DFT results

Crystal; System; Method; Remark; Result
HfO2 film on the Si(001) substrate; "O atom (bonded to 4 Hf at 2.16 to 2.22 Å; 4.1 Å from the defect's centre; 3.5 Å into the amorphous HfO2 from the interface) at an O vacancy (charge 0; 1.0 Å into the amorphous HfO2 from the interface) in a stack"; PBEsol ΔSCF on HSE06 geometries; "atoms' shifts narrowly missed their lab check; one small model of the interface"; "E_B(O 1s, with defect) − E_B(O 1s, same atom without defect) 0.04 eV; initial-state contribution to the O 1s core-level shift relative to the same atom without the defect 0.15 eV; final-state relaxation contribution to the O 1s BE shift vs. the same atom with no defect -0.11 eV"
amorphous InGaO_x (In/Ga = 1/5); O atom (bonded to 3 Ga at 1.88 to 1.97 Å), defect-free, quenched sample 4; LAK on r2SCAN geometries; "such values missed their lab check; a learned potential made the glass"; ¹⁷O quadrupolar coupling constant C_Q 4.55 MHz